Simulation summary

PBE0-D3(BJ) predicts that gaseous NbF has an energy of the broken-symmetry triplet relative to the quintet of 66.2 kJ/mol.

ωB97M(2)//PBE0-D3(BJ) predicts that gaseous MoF2 has an energy of the broken-symmetry triplet relative to the quintet of 65.4 kJ/mol.